r²SCAN gives neutral copper on the uranium site (CuU) in AuCu4U (No. 216) (24-atom simulation cell, with respect to the elemental phases) (remark: not the ground state; doubtful: it includes the strain energy of another functional's geometry) a formation energy of -0.81 eV. HSEsol predicts that the BrLiO2Po(010) surface (No. 11) (4.1 Å thin film) has an electron affinity of 3.67 eV. PBEsol gives tetragonal double perovskite barium holmium tantalate a largest spin moment on one atom of 3.838 μB. PBEsol predicts that IST (No. 15) has a calculated band gap of 0.00 eV. PET-OMAD-S (machine-learned potential) gives VW (P4/nmm) a volume of 14.3 Å³ per atom. HSE06 gives a substitutional aluminum impurity at the lead site (AlPb) in CaPb4S5 (No. 87) (substituted fraction x = 1/12) a substitution energy of 0.30 eV. mTASK predicts that Al substituting for Ge (next to 4 S, 1 Se and 1 Te) in Ge6S3Se2Te (Cm) (16.7% Al) has a calculated gap between filled and empty levels of 0.000 eV. PBEsol gives the Au2PdTi(001) surface (No. 59) (9.9 Å thin film) a work function of 4.85 eV. r²SCAN gives GeSnSr2Zn2 (No. 187) a formation energy of -0.61 eV per atom. HISS predicts that CFeNa3O7Si (No. 11) (remark: not the ground state) has a calculated band gap of 4.85 eV. r²SCAN predicts that the AlInP2(110) surface (No. 122) (8.0 Å thin film) has an electron affinity of 3.95 eV. r²SCAN gives the As2Rh2Y(100) surface (No. 129) (6.2 Å thin film) a work function of 4.22 eV. HSE06 predicts that Co6FeP4 (No. 187) (remark: not the ground state) has a density of states within about 0.4 eV of the Fermi level of 0.189 states/eV per atom, a spin polarisation near the Fermi level of 21.92 % and a largest spin moment on one atom of 3.249 μB. MS1 predicts that a (100) film of Ca2Pd2Bi (about 8 Å thick (on the ordered crystal's own axes)) has a work function of 2.75 eV. HSE06 predicts that the CuO2Rb(100) surface (No. 15) (15.9 Å thin film) has an ionization potential of 6.15 eV. LDA gives Ba2RhAgN (P4/mmm) a density of states within about 0.4 eV of the Fermi level of 0.380 states/eV per atom. PBEsol gives a neutral In-on-Ti antisite (15-fold site) in Ti3InN (Cmmm) (30-atom cell) a density of states within about 0.4 eV of the Fermi level of 0.658 states/eV per atom. PBEsol gives the (11-20) surface of Na2Li2SrP2 (R-3m) (6.6 Å film) an ionization potential of 3.50 eV. r²SCAN gives Cd3SSe2 (No. 186) a formation energy of -0.78 eV per atom. LDA predicts that the Bi2La3Te(010) surface (No. 71) (9.8 Å thin film) (remark: doubtful: it includes the strain energy of another functional's geometry) has a surface energy of 0.59 J/m². PET-OMat-S (machine-learned potential) gives a substitutional iron impurity at the molybdenum site (FeMo) (site 2 of 2) in Mo2S8WZr (No. 156) (substituted fraction x = 1/8) (remark: doubtful: it includes the strain energy of another functional's geometry) a substitution energy of 2.65 eV. r²SCAN predicts that Pt4NiCu4 (I4/mmm) has a formation energy of -0.09 eV per atom. r²SCAN gives a neutral N vacancy (next to 5 Ti and 1 V) in ZrTi4VN6 (P1) (36-atom cell, from the pure elements) a formation energy of 2.89 eV. HSEsol gives a 2D sheet of MgMoO6Te a calculated widest gap near the Fermi level of 4.328 eV and a calculated gap between filled and empty levels of 4.328 eV. HSE06 gives a substitutional nickel impurity at the tungsten site (NiW) in omega-tungsten diboride (substituted fraction x = 1/16) a density of states within about 0.4 eV of the Fermi level of 0.208 states/eV per atom. HSE06 predicts that Cu2ScSi (No. 63) has a density of states within about 0.4 eV of the Fermi level of 0.345 states/eV per atom. MS2 predicts that a 2D sheet of Pt3Se4Te2 has a calculated widest gap near the Fermi level of 1.124 eV and a calculated gap between filled and empty levels of 1.124 eV. r2SCAN+D3(BJ)-ATM gives a substitutional gold impurity at the ruthenium site (AuRu) (site 4 of 4) in Ba2O18Ru7 (No. 2) (substituted fraction x = 1/7) (remark: doubtful: it includes the strain energy of another functional's geometry) a substitution energy of 3.91 eV. HSE06 gives the Au4Pd3Y(100) surface (No. 71) (9.9 Å thin film) a work function of 4.38 eV. PBEsol gives aluminium vanadate (No. 216) a formation energy of -2.66 eV per atom. HSE12s predicts that the Ir2TaZr(110) surface (No. 123) (8.4 Å thin film) has a work function of 4.15 eV. rVV10 predicts that a substitutional tellurium impurity at the sulfur site (TeS) (next to 2 Mo and 1 Ta) in MoNbS8Ta2 (No. 25) (substituted fraction x = 1/16) has a substitution energy of 1.17 eV.